DFT results

At the r²SCAN with HSE06 band edges level, substitutional Be on the B site in Sr$_{6}$YAl(BO$_{3}$)$_{6}$ (R$\bar{3}$, no. 148) shows an E(0/+) - E$_{VBM}$ of 1.11 eV, an E$_{CBM}$ - E(0/+) of 5.71 eV, an E(−/0) - E$_{VBM}$ of 1.40 eV and an E$_{CBM}$ - E(−/0) of 5.43 eV.